Computed values

amorphous In-Ga-Zn oxide (In:Ga:Zn = 1:1:4), Zn atom (neighbours O at 1.88, 1.95, 1.99 and 2.00 Å; nearest metal Zn at 2.70 Å; 3.9 Å from the defect) at interstitial H (charge +1; as a hydroxyl; nearest metals Zn at 2.5 Å, In at 2.6 Å, Ga at 2.7 Å, In at 2.8 Å and Zn at 2.9 Å) by LAK ΔSCF on r2SCAN geometries (remark: not checked against measurements; a learned potential made the glass; without the cell's charged background, about 0.2 eV higher per unit of positive charge) → ΔBE(Zn 2p) relative to the Zn mean in the defect-free film -0.57 eV
RhAl (space group Pm-3m), Ni on Rh's site at the antiphase boundary on (110), with a shift of 1/2[1-11], after sliding sideways from the ideal structure by PBEsol on r2SCAN geometries (remark: not checked against measurements) → segregation energy at the site closest to the fault plane (negative = bound) -0.429 eV